First-principles data

Within r2SCAN, AgZnPdF6 (#15) is found to have a conduction-band effective mass along b of 3.5 m_0, an electron effective mass along an axis tilted 13 degrees from [10−1] of 3.8 m_0 and an electron effective mass along an axis tilted 20 degrees from [101] of 27 m_0.
Ti4N3 (#12) was studied in r2SCAN, where its Ti 3d projected DOS at the Fermi level (states/eV per Ti atom) equals 0.57 and its N 2p projected DOS at the Fermi level (states/eV per N atom) equals 0.070.
Within r2SCAN+rVV10, Rb2CeI4Br2 (#12) is found to have a first-neighbor distance r(Ce–Br) of 2.74 Å, a first-neighbor distance r(Ce–I) of 3.02 Å and a first-neighbor distance r(Rb–Br) of 3.47 Å.
Within r2SCAN, Ti2CrB2 (P4/mbm) is found to have a ΔEf of -0.67 eV atom⁻¹.
Within r2SCAN, Ca3In3Ga8 (Immm) is found to have an imaginary part of the dielectric constant due to interband transitions at 0.5 eV of 108, an imaginary part of the dielectric constant due to interband transitions at 0.75 eV of 56, an imaginary part of the dielectric constant due to interband transitions at 1 eV of 38, an imaginary part of the dielectric constant due to interband transitions at 1.25 eV of 28, an imaginary part of the dielectric constant due to interband transitions at 1.5 eV of 26 and an imaginary part of the dielectric constant due to interband transitions at 2 eV of 29.
Within r2SCAN, La14AlBi (P4/mmm) is found to have a total magnetic moment per atom of 0.00 μ_B/atom.
Ti4PdCu (#123) was studied in r2SCAN, where its bulk modulus B0 equals 143 GPa.
C14H7N3O6 (#13) was studied in r2SCAN+rVV10, where its ΔEf equals -0.15 eV atom⁻¹.
Within r2SCAN, BaCu2GaGe (#129) is found to have a plasma frequency ωp of 4.46 eV, a root mean square (RMS) electron velocity on the Fermi surface of 5.30 ×10⁵ m/s, a resistivity–mean free path product (ρλ) of 14.1 ×10⁻¹⁶ Ω m², a lowest plasma frequency ωp of 3.22 eV, a highest plasma frequency ωp in any direction of 4.96 eV and an electrical resistivity times electron mean free path (ρ·λ) for transport along the best axis of 11.4 ×10⁻¹⁶ Ω m².
Within r2SCAN shifted to the HSE06 gap, Mg2InPN4 (#31) is found to have a direct absorption edge (α = 1 μm⁻¹) of 4.01 eV, a computed onset energy in excess of the band gap Eg of 0.80 eV, a direct absorption edge (α = 10 μm⁻¹) of 4.70 eV, an absorption coefficient at 589 nm from direct transitions of 0.00 per μm and a η_max of an ideal 0.5 μm thick solar cell (direct transitions only) of 0.1 %.
Rb4Hf3S14 (#15) was studied in r2SCAN+rVV10, where its E(VB) − E(VB−1) equals 0.08 eV.
Within r2SCAN, MgGeAs2 (I-42d) is found to have a Pugh ratio (K/G) of 2.03, a longitudinal elastic wave velocity (vl) of 4.87 km s⁻¹, a shear wave velocity of 2.66 km s⁻¹, an average sound velocity of 2.96 km s⁻¹, a ΘD of 303 K and an amorphous limit of the lattice thermal conductivity of 0.67 W m⁻¹ K⁻¹.